{"compound": "isolated MgO(210) slab of 14 cation planes built from the B1 (Fm-3m) phase", "system": "without adsorbed species", "method": "one-shot HSE06 on r2SCAN+rVV10 orbitals and geometries", "remark": "this method missed its lab check; the k-mesh can miss a band edge", "IP (bulk VBM, average of both sides) [eV]": 6.38}
{"compound": "B solute at the (112̄1)[11̄00] symmetrical tilt grain boundary in hcp Ru", "system": "area per solute atom of 0.84 nm²", "method": "DFT (r2SCAN)", "remark": "not checked against measurements; the host has moments that may be an artifact", "solute energy at the most stable free-surface site on either side of the fracture, relative to interstitial solution in bulk Ru (negative = segregates) [eV]": -1.90}
{"compound": "In-Ga-Zn oxide (amorphous, 1:1:2 metal atomic ratio)", "system": "O atom (neighbours Ga at 1.91 Å (which has 4 O), Zn at 2.01 Å (4 O), Zn at 2.06 Å (3 O), In at 2.19 Å (4 O); 2.62 Å from the defect) at an O vacancy holding one H (charge +1; as H on metal; the missing O was bonded to 2 In and 2 Zn; nearest metals Zn at 1.8 Å, In at 2.1 Å, In at 2.3 Å, Zn at 2.5 Å and In at 3.1 Å)", "method": "r2SCAN ΔSCF", "remark": "not checked against measurements; a learned potential made the glass; without the cell's charged background, about 0.2 eV higher per unit of positive charge", "core-electron binding energy shift ΔCEBE of O 1s from the O mean in the defect-free film [eV]": 0.75}
{"compound": "gaseous AlC6H16NO in the saturated vapor over solid Al2(dmae)2(Me)4", "system": "molecular crystal, space group Pccn, 4 formula units per primitive cell, hypothetical packing copied from the In analogue", "method": "PBE0-D4//rev-vdW-DF2", "remark": "the same calculation in rev-vdW-DF2 missed its lab check on differences between like compounds; melting and decomposition are ignored; this method overstates metal-organics' vapor pressures, on average over tenfold", "vapor mole fraction yi at P_sat = 1 Torr": 0.00010}
{"compound": "bare C54-TiSi2(001)", "system": "reaction Ru(tmm)(CO)3 → Ru(tmm)(CO)2* + CO* (Ru(tmm)(CO)3 = tricarbonyl(trimethylenemethane)ruthenium) at a full inhibitor layer of 3-hexyne (bound by hexyne → C6H9* + H*; 2.6 per nm²), less one molecule per cell,, 1.57 nm² cell", "method": "r2SCAN+rVV10", "remark": "not checked against measurements; the slab has a lower form", "ETS relative to the separated reactants [eV]": -1.14, "ETS(inhibited) − ETS(uninhibited), each at its best site [eV]": 1.25}
{"compound": "reaction HCl* → Cl* + H* on Ni/Si-terminated NiSi(111) precovered with 3.5 Cl per nm²", "system": "simulation cell of 1.16 nm² in the surface plane", "method": "rev-vdW-DF2", "dTS(Cl-H), breaking bond [Å]": 1.52, "imaginary frequency of the transition state (magnitude, rigid slab) [cm^-1]": 681, "transition-state net Bader charge of the adsorbate [e]": -0.28, "zero-point vibrational energy correction to the forward reaction barrier [eV]": -0.10}
{"compound": "α-cristobalite SiO2(101) with 4.9 single silanols per nm²", "system": "C atom (in C6H6N; bonded to H and 2 C; one of 5 alike) of the adsorbed product of the step OH* + aniline → NHPh* + H2O, coverage 0.61 per nm²", "method": "r2SCAN ΔSCF on r2SCAN+rVV10 geometries", "remark": "its lab check passed, but had no case like this; the product may have lower forms", "C 1s core-level binding energy (CLBE, from the surface's pre-adsorption vacuum level, aligned to one measured peak) [eV]": 289.90}
{"compound": "aqueous cleavage of the Si-N bond of Si(OSi(OH)3)(OH)2-NHSiH3 (a cluster model of nitride with silica on it) by HF with H3O⁺", "system": "3 extra explicit H2O, [preassociated etchant] = 1 M, associative mechanism", "method": "PBE0-D3(BJ)/SMD//B3LYP-D4", "remark": "this method missed its lab check", "free energy of the pre-reaction complex with respect to the isolated reactants at 25 °C [kJ/mol]": 10.4, "G(TS1) − G(separated reactants) for Si–F formation at 25 °C [kJ/mol]": 28.7, "Gibbs energy of the addition intermediate at 25 °C measured from the isolated reactants [kJ/mol]": -18.5, "Gibbs free energy of TS2 (Si–N bond cleavage) relative to the separated reactants at 25 °C [kJ/mol]": 0.8, "ΔGPC relative to isolated reactants (T = 25 °C) [kJ/mol]": -73.0}
{"compound": "isolated Li⁰–Na⁰ atom pair", "system": "interaction energy as a fraction of the bare internuclear repulsion, lowest state identified", "method": "scalar-relativistic r2SCAN", "remark": "not checked against measurements", "φ(r = 1.2 Å)": 0.0146, "φ(r = 1.3 Å)": 0.0116, "φ(r = 1.4 Å)": 0.00937, "φ(r = 1.5 Å)": 0.00761, "φ(r = 1.6 Å)": 0.00612, "φ(r = 1.8 Å)": 0.00356}
{"compound": "the aqueous oxidation of the Si-Ge bond of Si(GeH3)F2-GeH3 (a cluster model of SiGe) by HO2⁻", "system": "3 further explicit waters, etchant at 1 mol/L, multistep oxidation", "method": "ωB97M-V/SMD//B3LYP-D4", "remark": "this method missed its lab check", "electronic energy of the reactant complex relative to the isolated reactants [kJ/mol]": -34.4, "electronic energy of the intermediate (IM, adduct) relative to the separated-reactant asymptote [kJ/mol]": -109.8, "electronic energy of the second transition state relative to the separated reactants (Ge-O forms, Si-Ge breaks, O-O breaks and H transfer) [kJ/mol]": -77.3, "electronic energy of the product complex relative to the isolated reactants [kJ/mol]": -586.6}
{"compound": "hydroxylated monoclinic ZrO2(-111), with 4.5 bridging OH per nm²", "system": "N atom (in C12H33HfN4; bonded to 2 C and Hf, and to Zr of the surface) of reacted Hf(NEtMe)4 (turned into C12H33HfN4 (with H from the slab, on O and Zr)), coverage 0.75 per nm²", "method": "r2SCAN ΔSCF on r2SCAN+rVV10 geometries", "remark": "not checked against measurements; other products may be lower", "N 1s core-level shift relative to N bonded to 2 C and one Hf in gas-phase Hf(NEtMe)4 [eV]": -0.23, "N 1s binding energy shift excluding final-state screening, with respect to N bonded to 2 C and Hf in gas-phase TEMAHf [eV]": 0.89, "N 1s final-state shift vs. N bonded to 2 C and Hf in TEMAHf vapor [eV]": -1.12}
{"compound": "beta-N₄Si₃", "system": "phosphorus on the silicon site adjacent to carbon on the nitrogen site, charge -1, spin 1/2, on the N site with 3 Si at a mean 1.74 Å, about Cs symmetry, nucleus: N with 2 Si at 1.68 to 1.71 Å and 1 P at 1.82 Å, 1.82 Å from the atom with the most spin, mean of 2 alike", "method": "hybrid DFT (HSE06)", "remark": "this charge is never the stable one", "a_iso(¹⁴N) [MHz]": 97.7, "nitrogen-14 anisotropic hyperfine parameter (A∥ − a)/2 [MHz]": 5.95, "quadrupolar coupling constant CQ for nitrogen-14 [MHz]": -2.49, "nuclear quadrupole coupling asymmetry η": 0.51, "local spin population from Voronoi analysis [electrons]": 0.159, "Ns↑ − Ns↓ in the atom's PAW sphere [electrons]": 0.031}